First-principles data

With HSE, we obtain for interstitial Ta in 4H-SiC in P63mc (4H polytype, charge +2, spin 1/2, about Cs symmetry, nucleus: C with 4 Si at 1.77 to 1.90 Å, 4.09 Å from the atom with the most spin, mean of 2 alike) a ¹³C hyperfine A-tensor eigenvalue closest to zero of 9.36 MHz, a middle principal component of the carbon-13 HFC tensor (ordered by magnitude) of 9.39 MHz, an A(¹³C) principal value (largest in magnitude) of 13.5 MHz and a core contribution to A_iso(¹³C) of -1.05 MHz.
Calculations on Zr on a lattice site (ZrC) in cubic diamond (C) (charge +1, spin 1/2, about Cs symmetry, nucleus: C with 4 C at 1.51 to 1.54 Å, 3.61 Å from the atom with the most spin, mean of 2 alike) with HSE yield a ¹³C hyperfine A-tensor eigenvalue closest to zero of 5.84 MHz, a middle principal component of the carbon-13 HFC tensor (ordered by magnitude) of 6.04 MHz, an A(¹³C) principal value (largest in magnitude) of 10.2 MHz and a core contribution to A_iso(¹³C) of -1.08 MHz.